Computed values

1. monoclinic ZrO$_2$, defect pair of O-site Cl and Zr-site Ge (Cl$_\text{O}$–Ge$_\text{Zr}$), charge state 0, total spin 1/2, O site with CN = 3 (avg. O–Zr 2.09 Å), point group ≈ C1: DD-PBE0 on HSE06 geometries (remark: this charge is never the stable one) N↑ − N↓ summed over all Cl atoms 0.09 electrons, N↑ − N↓ summed over all Ge atoms 0.43 electrons, N↑ − N↓ summed over all O atoms 0.39 electrons, N↑ − N↓ summed over all Zr atoms 0.08 electrons
2. beta-Ga$_2$O$_3$ (C2/m), defect pair of O-site Cl and Ga-site Zn (Cl$_\text{O}$–Zn$_\text{Ga}$), charge state +1, S = 1/2, at the Ga site coordinated by 4 O (mean bond length 1.84 Å) and the O site coordinated by 3 Ga (mean bond length 1.91 Å), approximately C1 symmetry: PBEsol on HSE06 geometries N↑ − N↓ summed over all Cl atoms 0.01 electrons, N↑ − N↓ summed over all Ga atoms -0.01 electrons, N↑ − N↓ summed over all O atoms 1.00 electrons, N↑ − N↓ summed over all Zn atoms 0.01 electrons